r2SCAN+rVV10, against HSE06's band edges run on Mg2Sn2AsP3 (No. 5), C substitutional on P finished: energy of the defect's acceptor level (E_VBM = 0) = 0.19 eV, energy separation between the deepest defect level and the nearest band edge = 0.19 eV
r²SCAN run on Sm11Y5O24 (P1) (remark: 4f levels left out) finished: calculated energy gap = 4.39 eV